| Formula | Method | Remark | log10 of the first-order rate coefficient at the high-pressure limit, in s⁻¹, at 200 °C | log10 of the first-order rate coefficient at the high-pressure limit, in s⁻¹, at 300 °C | log10 of the first-order rate coefficient at the high-pressure limit, in s⁻¹, at 400 °C |
|---|---|---|---|---|---|
| gas-phase reaction Ti(C5Me5)(OMe)3 → Ti(C5Me5)H(OMe)2 + HCHO | transition-state theory on PBE0-D3(BJ) | not checked against measurements; the saddle lies below the separated products | -12.1 | -7.7 | -4.6 |